Tl2RuCl2Br4 in C2/m, No. 12 was studied in PBEsol+DMFT, where its largest local d moment surviving at long times in the paramagnet equals 1.709 μ_B and its largest equal-time local magnetic moment of any d shell equals 2.113 μ_B.
KLiHgF6 in P312 was studied in DFT-r2SCAN, where its unit-cell edge length a equals 5.369 Å and its length of lattice vector c equals 5.792 Å.